Simulation summary

When H transfer from adsorbed cyclo[CH2CH2CH2CHCH2CH2CHCH] to the Ru(0001) surface to form adsorbed cod (cod: 1,5-cyclooctadiene) is calculated with harmonic transition-state theory on rev-vdW-DF2 (remark: this method missed its lab check on barriers), the log10 of the forward rate constant in s⁻¹ at 200 °C is 9.0, the log10 of the forward rate constant in s⁻¹ at 300 °C is 9.7, the log10 of the forward rate constant in s⁻¹ at 400 °C is 10.3 and the log10 of the backward rate constant in site⁻¹ s⁻¹ at 300 °C and unit coverages is 5.6. We ran harmonic transition-state theory on RPBE//rev-vdW-DF2 on the reaction CH3C(CH3)N* → CH3C(CH2)N* + H* on Mo(110) and found that its log10 of the forward rate constant in s⁻¹ at 200 °C is 6.7, its log10 of the forward rate constant in s⁻¹ at 300 °C is 7.8, its log10 of the forward rate constant in s⁻¹ at 400 °C is 8.5 and its log10 of the backward rate constant in site⁻¹ s⁻¹ at 300 °C and unit coverages is 3.1.